According to rev-vdW-DF2, the reaction Ru(tmm)* → Ru(CH2C(CH)CH2)* + H* on Ru(10-11) (tmm: trimethylenemethane) has a C-H separation at the saddle point for the dissociating bond of 1.59 Å, an imaginary frequency of the transition state (magnitude, rigid slab) of 942 1/cm, a Q$_{ads}$^TS (Bader, net) of -0.51 e and a zero-point energy contribution to the forward activation barrier of -0.16 eV.
At the r2SCAN + spin-orbit coupling level, Lu3Ir2Ge3 in Cmcm (r2SCAN structure, axes a < b < c) shows a mean Fermi velocity v$_{F}$ of 4.66 ×10⁵ m/s.
According to r2SCAN+rVV10, hexagonal wurtzite AlN containing yttrium on 8.33% of cation sites, arranged as whole columns along [0001] (Al$_{44}$Y$_{4}$N$_{48}$ supercell, zero stress, monodomain) has a frozen-ion piezoelectric stress coefficient e33 of -0.46 C/m², an internal-strain term of e33 of 1.99 C/m² and a frozen-ion elastic constant C33 of 449 GPa.
At the rev-vdW-DF2 level, the reaction ring-C6* → chain-C6* on Si-terminated MnP-type RhSi(011) (axes b < a < c) (chain-C6: a chain of bare carbon atoms, ring-C6: a ring of bare carbon atoms) shows a C···C distance in the TS, breaking bond of 2.03 Å, an imaginary frequency of the transition state (magnitude, rigid slab) of 416 1/cm, a Q$_{ads}$^TS (Bader, net) of -2.46 e and a zero-point energy contribution to the forward activation barrier of -0.06 eV.
At the harmonic transition-state theory on RPBE//rev-vdW-DF2 level, bond scission in SiF$_{3}$I* yielding SiF$_{2}$I* + F* on hexagonal MoSi$_{2}$(10$\bar{1}$1) terminated by Si atoms (remark: a lower path, on which other bonds change too, may exist; further bonds break past the saddle; the reactant is unbound in this method, so this means little) shows a log10 k$_{f}$(200 °C) in s⁻¹ of -3.0, a log10 k$_{f}$(300 °C) in s⁻¹ of -0.3 and a log10 k$_{f}$(400 °C) in s⁻¹ of 1.5.
According to r2SCAN + Boltzmann transport with a constant relaxation time, the Li-Mg-Tl compound LiMg$_{2}$Tl in No. 225 (crystal structure from r2SCAN) (remark: this method missed its lab check on Hall coefficients for a constant mean free path; the lattice has imaginary phonons at 295 K in one or more functionals) has a weak-field ordinary Hall coefficient at 295 K of 9.09 ×10⁻¹⁰ m³/C.
According to r2SCAN (VASP), Ge_Si at the (4,4) quadruple Shockley stacking fault (4SSF) on (0001) in SiC (carborundum) in No. 186 (4H polytype, Zhdanov stacking sequence running towards the silicon face, in the 0 charge state) has a ΔV$_{rel}$ at a site remote from the fault plane of 3.0 Å³.
At the r2SCAN+rVV10 level, a C atom (in a molecule with no bond to the surface; bonded to 2 H and 2 C) of intact adsorbed (3-aminopropyl)triethoxysilane on amorphous SiO$_{2}$ with 4.1 OH groups/nm² (adsorbed at a surface density of 0.69 × 10¹⁴ per cm²) (remark: one small patch, and a learned potential made the glass; the surface is metastable, as it has a lower form) shows a minimum bond distance r$_{min}$(C–H) of 1.09 Å, a largest bond length d(C–H) of 1.10 Å, a d$_{min}$(C–C) of 1.52 Å, a longest C–C bond of 1.54 Å and a perpendicular height above the outermost heavy atom of the adsorbate-free substrate of 1.7 Å.
According to rev-vdW-DF2//r2SCAN+rVV10, RuCp2 adsorbed on fluorinated monoclinic HfO2(-111), with 18.3 F per nm² (intact molecule, surface coverage 0.76 nm^-2) (remark: not checked against measurements; the surface is metastable, as it has a lower form) has an E$_{ads}$ (negative for stable adsorption) of -0.45 eV.
At the r2SCAN+rVV10 level, the etch step (*Si)2(*SiBr)SiBr + H(g) → Si-H-Si, with the radical bridging the two atoms whose bond has parted (H• breaking the Si-Si dimer bond) on Si(100)-(2×1), with one Br on each dimer atom (1.18 nm² cell) (remark: its electronic state is in doubt) shows a reaction ZPE change, ΔZPE_rxn (product minus separated reactants) of 0.17 eV.
At the r2SCAN+rVV10 level, a w-AlN(0001) capacitor (Ir(111) electrodes, shorted, V = 0) (8-cation-layer monodomain film, abrupt interfaces, face-centered cubic iridium strained to match, polarization pointing from the first layer to the last) (remark: not checked against measurements) shows a polar cation–anion offset (out of plane, cation plane no. 1) of 0.54 Å, a polar cation–anion offset (out of plane, cation plane no. 2) of 0.59 Å, a polar cation–anion offset (out of plane, cation plane no. 3) of 0.59 Å, a polar cation–anion offset (out of plane, cation plane no. 4) of 0.59 Å, a polar cation–anion offset (out of plane, cation plane no. 5) of 0.59 Å and a polar cation–anion offset (out of plane, cation plane no. 6) of 0.59 Å.
According to r2SCAN ΔSCF on r2SCAN+rVV10 geometries, a C atom (bonded to O, and to O and Ga of the surface) of intact adsorbed CO on amorphous InGaZnO4 with 6.9 OH per nm² (coverage 0.86 per nm²) (remark: not checked against measurements; one small patch, and a learned potential made the glass; the surface is metastable, as it has a lower form; at best metastable, as a reacted form is lower; a bond of the surface opens; less sure, as electrons probably drifted into a level that the hole pulls down) has a ΔBE(C 1s) vs. C bonded to O in CO(g) of -4.03 eV and a C 1s final-state shift (screening part only) vs. O-bonded C in CO(g) of -4.20 eV.
At the ωB97X-D3(BJ) level, gaseous BClI⁺ (singlet, cation of: chloroiodoboron) shows a vibrational wavenumber in the harmonic approximation (mode 1 out of 4, lowest first) of 282 1/cm, a vibrational wavenumber in the harmonic approximation (mode 2 out of 4, lowest first) of 283 1/cm, a vibrational wavenumber in the harmonic approximation (mode 3 out of 4, lowest first) of 384 1/cm and a vibrational wavenumber in the harmonic approximation (mode 4 out of 4, lowest first) of 1320 1/cm.
At the LAK on r2SCAN geometries level, a Zn atom (bonded to 4 O; 3.14 Å from the defect) at interstitial H (charge -1; as a hydroxyl; nearest metals Ga at 2.3 Å, Ga at 2.5 Å, Ga at 2.6 Å, Zn at 3.1 Å and Zn at 3.1 Å) in a-Ga-Zn-O (cation ratio Ga:Zn = 1:2) (remark: such values missed their lab check; a learned potential made the glass; metals trap two of the electrons, and in HSE06 such forms are almost never as stable as charge +1) shows a zinc-67 quadrupolar coupling C_Q of -15.9 MHz.
At the r2SCAN+rVV10 level, a C atom (bonded to O and Co; C-O 1.15 Å, C-Co 1.73 Å) of intact adsorbed CoCp(CO)2 on non-crystalline Al$_{2}$O$_{3}$ carrying 7.2 fluorine atoms per nm² of surface (adsorbed at a surface density of 0.90 × 10¹⁴ per cm²) (remark: one small patch, and a learned potential made the glass; the surface is metastable, as it has a lower form; a bond of the surface opens) shows a perpendicular height above the outermost heavy atom of the adsorbate-free substrate of 1.0 Å.
According to r2SCAN+rVV10, H adatom on the bare β-Si$_{3}$N$_{4}$(0001) surface (adsorbate surface density 0.67 × 10¹⁸ m⁻²) (remark: the surface is metastable, as it has a lower form) has a slab deformation energy of 1.13 eV, an adsorbate-surface interaction energy relative to the deformed fragments of -4.53 eV, an adsorption energy contribution from nonlocal vdW correlation of -0.03 eV, a ΔZPE of adsorption of 0.31 eV and a harmonic wavenumber of the highest-frequency adsorbate mode of 3409 1/cm.